First-principles data

SiH3CH3 adsorbed on the (111) facet of NiSi2 with Si as the terminating layer | rev-vdW-DF2 | C–H bond distance in the adsorbate: 1.10 angstrom | C–Si bond distance in the adsorbate: 1.88 angstrom | d_max(Si-H) within the adsorbate: 1.50 angstrom
SiCl3CH3 adsorbed on the (110) facet of Mo5Si3 with Si as the terminating layer | rev-vdW-DF2 | C–H bond distance in the adsorbate: 1.10 angstrom | C–Si bond distance in the adsorbate: 1.85 angstrom | d_max(Si-Cl) within the adsorbate: 2.06 angstrom
CH4 adsorbed on Al-terminated RuAl(100) precovered with 5.6 CH3 per nm², 1.07 nm² cell | rev-vdW-DF2 | C–H bond distance in the adsorbate: 1.10 angstrom
CH4 on Pt(111) | rev-vdW-DF2 | C–H bond distance in the adsorbate: 1.10 angstrom